DFT results

Ca4Cu3AuGa2 (Cm) | r²SCAN | mean Cu–neighbor distance (10 nearest neighbors) 2.896 angstrom | mean Au–neighbor distance (10 nearest neighbors) 2.935 angstrom